We ran HSE06 on monoclinic InScGe$_2$O$_7$ in C2/m, monoclinic (C2 atomic arrangement with 67% mixed pairs) and found that its average volume per atom is 13 Å^3/atom.
We ran SevenNet-0 (machine-learned potential) on BaB2PbO6 in R-3 and found that its Hill shear modulus is 29.87 GPa, its Hill Young's modulus E$_H$ is 79.08 GPa, its single-crystal elastic constant C11 is 150.9 GPa, its single-crystal elastic constant C12 is 61.93 GPa, its single-crystal elastic constant C13 is 53.77 GPa and its single-crystal elastic constant C33 is 77.07 GPa.